Computed values

amorphous InGaZnO4, In atom (with a share of the trapped electrons; neighbours O at 2.19, 2.25 and 2.28 Å; nearest metal In at 2.80 Å; 1.86 Å from the defect) at an O vacancy (charge 0; the missing O was bonded to 2 In and 1 Ga; nearest metals In at 1.9 Å, In at 1.9 Å, Ga at 3.0 Å, In at 3.1 Å and Ga at 3.5 Å) by HSE06 on r2SCAN geometries (remark: such values missed their lab check, which had only other elements; a learned potential made the glass) => quadrupole coupling C_Q of ¹¹⁵In -336 MHz, field-gradient asymmetry η 0.25
alpha-quartz SiO2 (No. 154), N_O-H_i, charge +1, spin 1/2, about C1 symmetry, nucleus: O with 2 Si at 1.61 to 1.62 Å, 3.26 Å from the atom with the most spin by HSE06 => principal ¹⁷O hyperfine value (smallest in size) -1.16 MHz, principal ¹⁷O hyperfine value (middle in size) -1.19 MHz, principal ¹⁷O hyperfine value (largest in size) -4.61 MHz, core-polarization part of the isotropic ¹⁷O hyperfine coupling 0.70 MHz